| compound | case | functional | remark | result |
|---|---|---|---|---|
| the reaction CH3CH2OH* → CH3CH2O* + H* on Ru(0001) precovered with 1.3 PhEt per nm² | 1.59 nm² cell, PhEt: ethylbenzene | r2SCAN+rVV10//rev-vdW-DF2 | the same calculation in rev-vdW-DF2 missed its lab check on clean surfaces' barriers; any barrier to entering the layer is left out | transition-state energy referenced to the vapor-phase reactant -0.14 eV |
| the reaction SiCl2F2* → SiClF2* + Cl* on Co/Si-terminated CoSi(100) | - | r2SCAN+rVV10//rev-vdW-DF2 | the same calculation in rev-vdW-DF2 missed its lab check; DFT didn't follow the whole path; the slab's lower magnetic state isn't used | transition-state energy referenced to the vapor-phase reactant -0.32 eV |
| RhCl(CO)<sub>2</sub>(ads) → RhCl(CO)(ads) + CO(ads) on Si-covered Rh(111), initial Si coverage 9.9 atoms nm⁻² | supercell area of 1.01 nm² | RPBE//rev-vdW-DF2 | - | transition-state energy referenced to the vapor-phase reactant -1.60 eV; transition-state energy relative to that on the clean surface, both referenced to the gas phase 0.06 eV |
| reaction Ir(EtCp)(cod)* → Ir(cyclo[C(CHCH3)CHCHCHCH])(cod)* + H* on Ir(111) precovered with 1.2 (EtCp) per nm² | 1.61 nm² cell, cod: 1,5-cyclooctadiene | RPBE//rev-vdW-DF2 | the barrier may be too high, as the path starts above the reactants' lowest state; any barrier to entering the layer is left out | transition-state energy referenced to the vapor-phase reactant 1.97 eV |
| reaction Al(C2H5)3* → Al(C2H5)2* + C2H5* on Al/Ni-terminated NiAl(110) precovered with 6.4 Cl per nm² | supercell area of 0.94 nm² | RPBE//rev-vdW-DF2 | the layer rearranges into a higher form than its reference, and a lower one may exist; the search may have missed a lower arrangement of the layer | transition-state energy referenced to the vapor-phase reactant 1.46 eV |
| the reaction Al(iPr-amd)(C2H5)2* → Al(iPr-amd)(C2H5)* + C2H5* on Al/Co-terminated CoAl(110) | iPr-amd: N,N'-diisopropylacetamidinate | RPBE//rev-vdW-DF2 | the saddle has no imaginary mode on a rigid slab | transition-state energy referenced to the vapor-phase reactant 1.71 eV |
| MoO<sub>2</sub>Cl<sub>2</sub>* → MoO<sub>2</sub>Cl* + Cl* on Mo(110) precovered with 10.7 Si/nm² | supercell area of 1.12 nm² | RPBE//rev-vdW-DF2 | - | transition-state energy referenced to the vapor-phase reactant -0.64 eV; transition-state energy relative to that on the clean surface, both referenced to the gas phase 1.76 eV |
| reaction HN(CH3)2* → N(CH3)2* + H* on Si-terminated tetragonal MoSi2(112) precovered with 2.4 N(CH3)2 per nm² | supercell area of 1.24 nm² | optB88-vdW//rev-vdW-DF2 | the same calculation in rev-vdW-DF2 missed its lab check on clean surfaces' barriers; any barrier to entering the layer is left out | transition-state energy referenced to the vapor-phase reactant -0.27 eV |
| splitting of SiCl<sub>3</sub>N(CH<sub>3</sub>)<sub>2</sub>* into N(CH<sub>3</sub>)<sub>2</sub>* and SiCl<sub>3</sub>* on the TaSi<sub>2</sub>(10-12) surface with silicon as the outermost layer | - | RPBE//rev-vdW-DF2 | - | transition-state energy referenced to the vapor-phase reactant 2.03 eV |
| reaction Al(acac)Cl2* → AlCl2* + acac* on Al-terminated θ-CuAl2(001) | acac: acetylacetonate | rev-vdW-DF2 | this method missed its lab check; DFT didn't follow the whole path | transition-state energy referenced to the vapor-phase reactant -1.03 eV |
| reaction TiCpCl3* → Ti(cyclo[CCHCHCHCH])Cl3* + H* on Si-terminated C54-TiSi2(111) precovered with 7.3 CH3 per nm² | supercell area of 1.36 nm² | optB88-vdW//rev-vdW-DF2 | the same calculation in rev-vdW-DF2 missed its lab check on clean surfaces' barriers; the surface itself rearranges; counts from the reactant's rearranged layer; the top may be too high, as its layer is in a higher form than the reactant's; may include a further rebuilding of the surface | transition-state energy referenced to the vapor-phase reactant 1.57 eV; transition-state energy relative to that on the clean surface, both referenced to the gas phase 1.24 eV |
| dissociation of adsorbed SiF<sub>2</sub>I<sub>2</sub> into adsorbed SiF<sub>2</sub>I and an adsorbed I atom on Si-terminated MnP-type RhSi(011) (axes b < a < c) | - | RPBE//rev-vdW-DF2 | - | transition-state energy referenced to the vapor-phase reactant 0.51 eV |
| SiCl<sub>3</sub>N(CH<sub>3</sub>)<sub>2</sub>* dissociation into N(CH<sub>3</sub>)<sub>2</sub>* and SiCl<sub>3</sub>* on the Ni/Si-terminated NiSi(111) surface | - | RPBE//rev-vdW-DF2 | only an estimate, as no saddle converged; further bonds break past the saddle | transition-state energy referenced to the vapor-phase reactant 1.53 eV |
| splitting of surface-bound Si<sub>2</sub>H<sub>6</sub> into 2 surface-bound SiH<sub>3</sub> fragments on silicon-terminated NiSi<sub>2</sub>(111) | - | RPBE//rev-vdW-DF2 | a lower path, on which other bonds change too, may exist | transition-state energy referenced to the vapor-phase reactant 1.27 eV |
| reaction AlH<sub>2</sub>F(a) → AlH<sub>2</sub>(a) + F(a) on Al-terminated γ-TiAl(110) | - | RPBE//rev-vdW-DF2 | - | transition-state energy referenced to the vapor-phase reactant -1.01 eV |